According to r2SCAN+rVV10, AlAs₂GaIn₆N₆ (Cm) has a volume of 16.7 Å³/atom.
According to HSE03, Cs₂NiRh₂S₄ (Fmmm) has a largest spin moment on one atom of 0.710 μB.
According to DFT-r2SCAN, Co on the Pd site in CaGa₄NiPd₂ (R3̄m) (1-in-8 replacement) has a substitution energy of 1.01 eV.
According to DFT (LDA), Cu on the Ni site (next to 3 Co, 2 Fe and 7 Ni) in Co₇FeNi₄ (Cm) (1-in-12 replacement) (remark: doubtful: it includes the strain energy of another functional's geometry) has a substitution energy of 0.35 eV.
According to DFT-r2SCAN, a neutral Lu vacancy defect in Ge₂Lu₂O₇ (C2/m) (supercell of 33 atoms) has a net spin moment of the cell of 3 μB and a largest spin moment on one atom of 0.528 μB.
At the DFT-r2SCAN level, TlY₃ (R3̄m) ((111) biaxial strain, ε∥ = +0.75%) shows a density of states within about 0.4 eV of the Fermi level of 1.241 states/eV per atom.
At the DFT-r2SCAN level, Au on the Ni site (12-fold site) in Cu₆LaNi₆ (C2/m) (1-in-12 replacement) shows a substitution energy of -0.32 eV.
At the DFT-HSE06 level, As on the O site (next to 1 Ge) in Bi₂Ge₃O₉ (P6₃/m) (1-in-18 replacement) shows a computed widest gap near the Fermi level of 1.831 eV, a computed gap between filled and empty levels of 1.831 eV, a net spin moment of the cell of 1 μB and a largest spin moment on one atom of 0.412 μB.
At the DFT (LDA) level, a (001) slab of AgBr₂Cs (P4/nmm) (10.1-Å-thick slab) (remark: doubtful: it includes the strain energy of another functional's geometry) shows a surface energy of 0.11 J/m2.
According to BEEF-vdW, a neutral Ru antisite on the Rh site in RhRu₂Ta (P4/mmm) (pure-element reservoirs, 32-atom supercell) (remark: doubtful: it includes the strain energy of another functional's geometry) has a defect formation energy of 0.54 eV.
At the r2SCAN+SOC level, a neutral Si vacancy defect (next to 2 Hf, 2 Si and 4 Ti) in HfSi₈Ti₂V (P1) (supercell of 36 atoms) shows a density of states within about 0.4 eV of the Fermi level of 0.322 states/eV per atom.
According to DFT-HSE06, Br₆Na₂TlY (R3) has a computed widest gap near the Fermi level of 4.950 eV and a computed gap between filled and empty levels of 4.950 eV.
At the WC level, Au on the In site in AgInSe₂ (R3̄m) (1-in-7 replacement) shows a computed gap between filled and empty levels of 0.183 eV.
According to mBEEF, a neutral F vacancy defect in FH₃K₄ (I4/mmm) (supercell of 32 atoms) has a net spin moment of the cell of 1 μB and a largest spin moment on one atom of 0.010 μB.
According to GAM, HgPSbSn₃ (P2₁/m) has a density of states within about 0.4 eV of the Fermi level of 0.376 states/eV per atom.
According to DFT (LDA), Bi on the Sb site in Ag₂GeS₄Sb (Pmn2₁) (1-in-4 replacement) has a density of states within about 0.4 eV of the Fermi level of 0.141 states/eV per atom.